Computed values

mono-H-terminated Ge(111), one H per top-layer Ge, etch step (*Ge)3Ge(NH2) + HCl(g) → (*Ge)2GeCl(NH2) + *GeH (HCl breaking the Ge-Ge back bond), 1.25 nm² cell by r²SCAN+rVV10 → length of the Ge–Cl bond formed in the reaction, in the product geometry 2.23 Å, length of the Ge–H bond formed in the reaction, in the product geometry 1.53 Å